Simulation summary

DFT-HSE06 gives Ag2BGaO4(100) surface (space group #82) (7.3 Å film) a VBM depth below vacuum of 6.08 eV.
HISS gives the (11-20) surface of CaZnPH (space group P63mc) (7.9 Å film) a VBM depth below vacuum of 4.86 eV.
DFT-r2SCAN gives Pb3SeTe2(010) surface (space group #59) (9.5 Å film) a VBM depth below vacuum of 4.68 eV.
DFT-r2SCAN predicts that ordered In0.25Ga0.25Al0.5P(100) surface (space group #121) (5.6 Å film) has a VBM depth below vacuum of 5.51 eV.
BLYP predicts that zinc blende copper(I) iodide(110) surface (8.4 Å film) has a VBM depth below vacuum of 4.46 eV. When CuI (F-43m) is measured, the ionisation energy is 5.2 eV.
DFT-HSE06 predicts that a 2D sheet of TiS2 (titanium disulfide) has a VBM depth below vacuum of 6.07 eV.
BLYP predicts that FeIO6Sr(11-20) surface (space group #149) (10.4 Å film) (remark: not the ground state) has a VBM depth below vacuum of 5.36 eV.
DFT-r2SCAN predicts that the (010) surface of Ba3MoO6 (space group C2/m) (6.0 Å film) has a VBM depth below vacuum of 4.34 eV.
TASK predicts that Se substituting for S (site 4 of 6) in a sheet of Sb3AsS6 (1 in 18) (remark: doubtful) has a VBM depth below vacuum of 5.46 eV.
r²SCAN+D3(BJ)-ATM gives a sheet of SbAsTe3 (space group Pnma) (2 layers) a VBM depth below vacuum of 4.93 eV.
HSE06+D3(BJ) predicts that a 2D sheet of As2Ge3P (space group #12) (1 layer) has a VBM depth below vacuum of 5.87 eV.
MGGAC predicts that BiGa2P(110) surface (space group #122) (10.4 Å film) has a VBM depth below vacuum of 5.12 eV.